Simulation summary

When a free-standing (001) film of 6 cation layers cut from tetragonal (P42/nmc) HfO2 (indexed on a 3.6 × 3.6 × 5.2 Å cell, with 1 × (O replaced by NH) on each face per 25 Å² cell) is calculated with r2SCAN+rVV10 (remark: not checked against measurements; it may have no barrier to the lower form; sensitive to the arrangement of H; only metastable; the k-mesh can miss a band edge), the ionization energy averaged over both surfaces is 5.85 eV, the electron affinity E_vac − E_C (avg. of both sides) is 2.48 eV and the theoretical bandgap (counting any surface states) is 3.37 eV.

We ran HSE06 on r2SCAN+rVV10 geometries on a free-standing ZrO2 slab (parent phase: polar orthorhombic Pca21, orientation: (101), cation layers: 4) (polar along c, F⁻ addition (positive face) paired with O-to-F exchange (negative face), 1 of each per cell, in-plane area 37 Å²) (remark: this method missed its lab check; the k-mesh can miss a band edge) and found that its IP (bulk VBM, P⁺ surface) is 7.91 eV and its ionisation potential from the bulk valence band maximum at the negatively polarised face is 8.61 eV.

When a free-standing (100) film of 6 cation layers cut from non-polar orthorhombic (Pbcn) Hf0.5Zr0.5O2 (indexed on a 4.9 × 5.7 × 5.2 Å cell, Hf and Zr in alternate planes, with 2 H2O taken up on each face per 30 Å² cell) is calculated with r2SCAN+rVV10 (remark: not checked against measurements; sensitive to the arrangement of H; the k-mesh can miss a band edge), the ionization energy averaged over both surfaces is 7.49 eV, the electron affinity E_vac − E_C (avg. of both sides) is 2.21 eV and the theoretical bandgap (counting any surface states) is 5.28 eV.